Simulation summary

formula, space group, system, theory, theoretical energy gap [eV]
Ta4Se3S5, Cm, "Cm-ordered, unlike-pair fraction 50%", r2SCAN+D3(BJ), 0.00
OsHBr2Cl4, C2/m, (100) in-plane biaxial strain of -1%, HSE06+D3, 1.86
B4N2PBi, Cm, -, hybrid DFT (HSE06), 0.00
Co2Ga2Ge (cobalt gallium germanide), P-3m1, -, AM05, 0.00